Formula, Space group, System, Functional, Remark, Result, experiment
AuCrO2, C2/m, -, PBEsol, -, mass density 10.08 g/cm³; nearest-neighbor distance averaged over all atoms 2.004 angstrom; unit-cell parameter a 5.006 angstrom; b 2.975 angstrom; cell parameter along the c axis 6.415 angstrom; lattice parameter β (conventional cell) 104.2 degrees, -
AuGaTe2, R3m, -, PBE, -, mass density 6.801 g/cm³; nearest-neighbor distance averaged over all atoms 2.697 angstrom; unit-cell parameter a 4.525 angstrom; cell parameter along the c axis 21.55 angstrom; average of the 4 shortest interatomic distances from the Ga site 2.775 angstrom, -
tetragonal LaFeAl2O6, I-42m, -, PBEsol, not the ground state, mass density 5.733 g/cm³; nearest-neighbor distance averaged over all atoms 1.961 angstrom; unit-cell parameter a 5.210 angstrom; cell parameter along the c axis 7.356 angstrom; average of the 8 shortest interatomic distances from the Fe site 2.344 angstrom, -
galena (PbS), -, -, PBEsol, -, mass density 7.728 g/cm³; nearest-neighbor distance averaged over all atoms 2.951 angstrom; unit-cell parameter a 5.902 angstrom; average of the 6 shortest interatomic distances from the Pb site 2.951 angstrom, "density = 7500 kg/m³, or 7.5 g/cm³ (cubic, 299 K), a = 5.94 Å (300 K)"
hexagonal SbS, P6_3/mmc, -, r2SCAN, -, mass density 5.655 g/cm³; nearest-neighbor distance averaged over all atoms 2.888 angstrom; unit-cell parameter a 3.614 angstrom; cell parameter along the c axis 7.987 angstrom; average of the 6 shortest interatomic distances from the Sb site 2.888 angstrom, -
Ta2O5, Pmmn, -, PBE, -, mass density 7.398 g/cm³; nearest-neighbor distance averaged over all atoms 1.923 angstrom; unit-cell parameter a 3.870 angstrom; b 13.13 angstrom; cell parameter along the c axis 3.905 angstrom; minimum nearest-neighbour distance for Ta 1.884 angstrom, Ta2O5 (phase not stated): density = 8.2 g/cm³ (printed as specific gravity)
ReMoO6, P6/mmm, -, PBE, -, mass density 5.240 g/cm³; nearest-neighbor distance averaged over all atoms 1.887 angstrom; unit-cell parameter a 7.392 angstrom; cell parameter along the c axis 7.597 angstrom, -
tetragonal Hf3VO8, P-4m2, -, PBEsol, -, mass density 9.428 g/cm³; nearest-neighbor distance averaged over all atoms 2.035 angstrom; unit-cell parameter a 3.518 angstrom; cell parameter along the c axis 10.17 angstrom, -
trigonal MoCoNiSi6, P3m1, -, PBEsol, -, mass density 5.166 g/cm³; nearest-neighbor distance averaged over all atoms 2.304 angstrom; unit-cell parameter a 3.682 angstrom; cell parameter along the c axis 10.46 angstrom; average of the 8 shortest interatomic distances from the Mo site 2.579 angstrom, -
Sn2SrCaZr4O12, I4/mmm, -, LDA, -, mass density 5.535 g/cm³; nearest-neighbor distance averaged over all atoms 2.169 angstrom; unit-cell parameter a 5.817 angstrom; cell parameter along the c axis 16.35 angstrom; average of the 6 shortest interatomic distances from the Zr site 2.058 angstrom, -
awaruite (FeNi3), -, -, PBEsol, -, mass density 9.074 g/cm³; nearest-neighbor distance averaged over all atoms 2.467 angstrom; unit-cell parameter a 3.488 angstrom; average of the 12 shortest interatomic distances from the Fe site 2.467 angstrom, a = 3.54 Å (L1_2)
1T-TiSe2, -, -, PBE+D3(BJ), -, mass density 5.569 g/cm³; nearest-neighbor distance averaged over all atoms 2.541 angstrom; unit-cell parameter a 3.482 angstrom; cell parameter along the c axis 5.846 angstrom; average of the 3 shortest interatomic distances from the Se site 2.541 angstrom, "density = 5.26 g/cm³ (hexagonal), a = 3.54, c = 6.007 Å (hexagonal)"
orthorhombic Sr3BaHF7, Amm2, -, PBEsol, -, mass density 4.393 g/cm³; nearest-neighbor distance averaged over all atoms 2.509 angstrom; unit-cell parameter a 4.142 angstrom; b 8.292 angstrom; cell parameter along the c axis 11.76 angstrom; average of the 8 shortest interatomic distances from the Ba site 2.614 angstrom, -
hexagonal Na2BaSnO4, P-6m2, -, PBE, -, mass density 4.204 g/cm³; nearest-neighbor distance averaged over all atoms 2.197 angstrom; unit-cell parameter a 4.184 angstrom; cell parameter along the c axis 9.534 angstrom; average of the 3 shortest interatomic distances from the Ba site 2.416 angstrom, -
TaNbC2, P-6m2, -, PBE, -, mass density 9.351 g/cm³; nearest-neighbor distance averaged over all atoms 2.149 angstrom; unit-cell parameter a 3.723 angstrom; cell parameter along the c axis 13.22 angstrom; average of the 4 shortest interatomic distances from the C site 2.161 angstrom, -
fluorite-type SnO2, Fm-3m, at 3 gigapascals, PBE, -, mass density 7.474 g/cm³; nearest-neighbor distance averaged over all atoms 2.215 angstrom; average of the 8 shortest interatomic distances from the Sn site 2.215 angstrom, "SnO2 (cassiterite, P42/mnm) at ambient pressure: density = 7 g/cm³ (synthetic)"
orthorhombic PbMoO3Se, Amm2, -, PBEsol, -, mass density 6.573 g/cm³; nearest-neighbor distance averaged over all atoms 2.086 angstrom; unit-cell parameter a 3.286 angstrom; b 6.449 angstrom; cell parameter along the c axis 10.26 angstrom; average of the 4 shortest interatomic distances from the Mo site 1.883 angstrom, -
rock-salt ZrN, Fm-3m, -, PBEsol, -, mass density 7.449 g/cm³; nearest-neighbor distance averaged over all atoms 2.272 angstrom; unit-cell parameter a 4.544 angstrom; average of the 6 shortest interatomic distances from the Zr site 2.272 angstrom, "density = 7.3 g/cm³ (B1, X-ray), a = 4.619 Å (cubic)"
Al2PAs, R3m, -, LDA, -, mass density 3.138 g/cm³; nearest-neighbor distance averaged over all atoms 2.379 angstrom; unit-cell parameter a 3.911 angstrom; cell parameter along the c axis 38.31 angstrom; average of the 4 shortest interatomic distances from the Al site 2.395 angstrom, -
trigonal Ta5VC4, P-3m1, -, PBEsol, -, mass density 13.22 g/cm³; nearest-neighbor distance averaged over all atoms 2.141 angstrom; unit-cell parameter a 3.081 angstrom; cell parameter along the c axis 15.34 angstrom; avg. 1NN shell distance (Ta site) 2.162 angstrom, -
HfGe2SiO8, C2, -, PBE, -, mass density 3.690 g/cm³; nearest-neighbor distance averaged over all atoms 1.720 angstrom; unit-cell parameter a 7.572 angstrom; b 7.536 angstrom; cell parameter along the c axis 7.569 angstrom; lattice parameter β (conventional cell) 90.39 degrees, -
tetragonal Pb2ZrTiO6, P4/mmm, -, PBE, -, mass density 7.955 g/cm³; nearest-neighbor distance averaged over all atoms 2.173 angstrom; unit-cell parameter a 5.746 angstrom; cell parameter along the c axis 4.106 angstrom; minimum nearest-neighbour distance for Pb 2.873 angstrom, -
trigonal ordered TiS1.5Se0.5, P3m1, -, PBE+D3(BJ), -, mass density 3.934 g/cm³; nearest-neighbor distance averaged over all atoms 2.430 angstrom; unit-cell parameter a 3.387 angstrom; cell parameter along the c axis 11.51 angstrom; average of the 6 shortest interatomic distances from the Ti site 2.445 angstrom, -
trigonal ordered GaP0.5Sb0.5, P3m1, -, PBE, -, mass density 4.801 g/cm³; nearest-neighbor distance averaged over all atoms 2.470 angstrom; unit-cell parameter a 4.131 angstrom; cell parameter along the c axis 6.836 angstrom; average of the 4 shortest interatomic distances from the Ga site 2.545 angstrom, -